PET-OMat-S (machine-learned potential) predicts that a bismuth-on-platinum substitution (Bi(Pt)) in Rb2PtCl4 (rubidium tetrachloroplatinate) (#123) (on 1 of 4 sublattice sites) has a substitution energy E_sub of -0.4 eV.